Calculated properties

CuSc₆TeSe [#174]
functional: HSE06 hybrid DFT
ΔHf: -0.74 eV/atom